## diamond-cubic Ge (space group Fd-3m), Al on Ge's site next to N on Ge's site, at the measured lattice, charge -1, spin 1/2, about Cs symmetry, nucleus: Ge with 3 Ge at 2.45 to 2.46 Å, with the most spin
HSE06 results
remark: this charge is never the stable one; the isotropic part lacks core polarization
isotropic ⁷³Ge hyperfine constant: -200 MHz
anisotropic ⁷³Ge hyperfine coupling constant b (A∥ = a + 2b): -19.5 MHz